## aluminium arsenide, vacancy-vacancy pair (V_Al–V_As), charge 0, atom: Al with 3 As at 2.39 to 2.41 Å, 3.0 Å from the defect
r²SCAN ΔSCF results
remark: such values missed their lab check, which had only other elements; one k-point can split like atoms by about 0.3 eV
initial-state part of the Al 2p shift (relative to the perfect crystal): 0.76 eV